formula  space group  system  method  remark  ⁵⁵Mn A-tensor principal component (smallest in magnitude) [MHz]  intermediate-magnitude principal value of the ⁵⁵Mn hyperfine tensor [MHz]  strongest principal component of the manganese-55 hyperfine interaction [MHz]  core contribution to the isotropic hyperfine coupling A<sub>iso</sub>(⁵⁵Mn) [MHz]
alpha-GaN  -  Be<sub>i</sub>–Mn<sub>Ga</sub> pair, charge +1, spin 5/2, about Cs symmetry, nucleus: Mn with 4 N at 1.97 to 2.18 Å and 1 Be at 2.28 Å, part of the defect and with the most spin  HSE06  transition-metal guests' couplings missed their lab check; the orbital term is left out, and may be large  -52.7  -56.5  -61.1  -221
diamond-cubic Ge  Fd-3m, cubic  Mn<sub>i</sub> center, at the measured lattice, charge +2, spin 5/2, about Td symmetry, nucleus: Mn with 10 Ge at 2.57 to 2.88 Å, part of the defect and with the most spin  HSE06  transition-metal guests' couplings missed their lab check; the orbital term is left out, and may be large  -89.0  -89.0  -89.0  -215